Computed values

crystal	symmetry	case	method	remark	result
loss of one Br atom from adsorbed Hf(NH₂)Br₃ to the Hf/N-terminated HfN(100) surface, leaving Hf(NH₂)Br₂* and Br*	-	-	harmonic transition-state theory on rev-vdW-DF2	this method missed its lab check on barriers	200 °C forward rate constant, log10(k/s⁻¹) 3.0; 300 °C forward rate constant, log10(k/s⁻¹) 4.7; 400 °C forward rate constant, log10(k/s⁻¹) 5.9; log10 of the reverse rate constant in s⁻¹ at 300 °C, per site at unit coverages 10.3
a-InGaZnO (In:Ga:Zn = 3:1:2)	-	H atom (of a hydroxyl; nearest O at 1.041 and 1.46 Å; its O has Ga at 1.92 Å (which has 4 O), In at 2.24 Å (5 O), In at 2.27 Å (6 O)) at interstitial H (charge -1; as a hydroxyl; nearest metals Ga at 2.3 Å, Zn at 2.5 Å, In at 2.6 Å, In at 2.8 Å and Zn at 2.8 Å)	LAK on r²SCAN geometries	such values missed their lab check, which had only other elements; a learned potential made the glass; it may ionize in a larger cell; metals trap two of the electrons, and in HSE06 such forms are almost never as stable as charge +1	C_Q (e²qQ/h) of ²H 0.111 MHz; asymmetry parameter of the nuclear quadrupole interaction 0.10
clean Si(111)-2×2 with adatoms	-	band of the Si-H stretch of SiH bonded to three Si (mixed with the antisymmetric Ge-H stretch of GeH3 bonded to Si; one mode per cell) at the reacting site after the step GeH4(g) → GeH3* + H* (at an adatom and the nearest rest atom (bare Si and bare Si)), 1.5 nm² cell	rev-vdW-DF2	the product may have lower forms	average length of the bonds undergoing the stretching vibration 1.508 Å
indium gallium oxide (amorphous, 1 In per 2 Ga)	-	O atom (bonded to 2 In and 1 Ga at 1.79 to 2.11 Å), pristine structure from quench run 5	HSE06 on r²SCAN geometries	such values missed their lab check; a learned potential made the glass	oxygen-17 quadrupolar coupling C_Q 3.85 MHz
Mo	Im-3m	free-standing 1.18 nm thick (111) film, 13 atomic layers, with 5.8 Cl atoms/nm² adsorbed in an ordered layer on the top face	r²SCAN	-	optimized spacing between layers 1 and 2, counted from the top surface 0.780 Å; optimized spacing between layers 2 and 3, counted from the top surface 0.881 Å; optimized spacing between layers 3 and 4, counted from the top surface 0.849 Å
a-InGaZnO (In:Ga:Zn = 2:1:2)	-	O atom (neighbours Ga at 1.86 Å (which has 4 O), Zn at 2.00 Å (4 O), In at 2.19 Å (5 O), In at 2.57 Å (4 O); 2.23 Å from the defect) at an O vacancy (charge 0; the missing O was bonded to 2 In and 1 Ga; nearest metals In at 1.5 Å, In at 2.0 Å, Ga at 2.1 Å, Ga at 3.2 Å and Zn at 3.4 Å)	LAK with a full core hole on r²SCAN geometries	such values missed their lab check; a learned potential made the glass	shift in the O K-edge absorption threshold with respect to the same atom without the defect 0.09 eV; ΔE_centroid (O K-edge XAS, relative to the same atom without the defect) -0.21 eV
cluster of 6 Pd atoms on W(110) precovered with 0.5 ML of O at threefold sites in a (2×1) pattern	-	most stable cluster geometry obtained, surface reaction not included	RPBE	the same calculation in r2SCAN+rVV10 missed its lab check; a larger cell may hold a lower, longer shape; rests on an intact structure that is metastable against reacting with the surface; the flat form isn't level	E_frag (4 + 2 atoms, fragments adsorbed) -0.31 eV; E_frag (3 + 3 atoms, fragments adsorbed) -2.15 eV
Si-F cleavage by OH⁻(aq) in Si(OH)₃-F	-	with 2 extra explicit water molecules and 1 M etchant, via an associative route	LC-ωPBE-D3(BJ)/SMD//B3LYP-D4	this method missed its lab check	ΔG(separated reactants → reactant complex) at 25 °C -30.5 kJ/mol; G_rel of the Si–O bond-forming, H-transfer transition state TS1 (25 °C, zero at separated reactants) 21.4 kJ/mol; ΔG(separated reactants → intermediate adduct) at 25 °C -29.8 kJ/mol; ΔG‡(TS2) with respect to the separated reactants for Si–F bond scission at 25 °C -23.9 kJ/mol; ΔG of the product complex vs. separated reactants (25 °C) -48.1 kJ/mol
hydroxylated α-Al2O3(0001), with 15.3 bridging OH per nm²	-	C atom (in a molecule with no bond to the surface; bonded to 3 C and Ru; one of 2 alike) of intact adsorbed Ru(EtCp)2, coverage 0.73 per nm²	HSE06 ΔSCF on r²SCAN+rVV10 geometries	its lab check passed, but had no case like this	E_B(C 1s) (adsorbate-free surface E_vac = 0, calibrated to one experimental line) 289.20 eV
aluminum nitride (AlN)	-	vacancy–boron complex (V_{N}–B_{Al}), spin magnetic moments of 1 and 0 μB in charge states -2 and -3, respectively, metastable in charge state -2	HISS	it has rearranged away from the named sites; one charge is never the lowest (negative U); the same atoms are lower as another defect; such values missed their lab check	Franck–Condon shift d_FC in charge state -2, from the geometry of charge state -3 0.99 eV; dimensionless Huang–Rhys coupling constant S for the defect relaxing in charge state -2 from its charge -3 geometry 20; accepting-mode phonon energy ħΩ for charge state -2, along the -2/-3 configuration coordinate 44 meV; Franck–Condon shift d_FC in charge state -3, from the geometry of charge state -2 0.99 eV; dimensionless Huang–Rhys coupling constant S for the defect relaxing in charge state -3 from its charge -2 geometry 19; accepting-mode phonon energy ħΩ for charge state -3, along the -2/-3 configuration coordinate 47 meV
single Sn atom adsorbed at a close-packed step of Ag(100)	-	-	transition-state theory on PBEsol with r²SCAN+rVV10's prefactor	the same calculation in r2SCAN+rVV10 missed its lab check on barriers	step-down hop rate per path at 25 °C 4.1e-05 s⁻¹; step-down hop rate per path at 100 °C 0.094 s⁻¹; step-down hop rate per path at 250 °C 640 s⁻¹; step-down hop rate per path at 400 °C 85000 s⁻¹
α-cristobalite SiO2(101) with 4.9 single silanols per nm²	-	etch step (*O)3SiF + HF(g) + H2O(g) → (*O)2SiF2 + *OH + H2O(g) (HF breaking the Si-O back bond, with H2O as the proton's relay; biaxially strained by +2%), 1.70 nm² cell	rev-vdW-DF2//r²SCAN+rVV10	r2SCAN+rVV10 missed its lab check on barriers; a better way to the gas may need less; a higher saddle may lie on the way; a lower path may exist	overall activation barrier including desorption (largest uphill energy difference from any state to a later one) 1.27 eV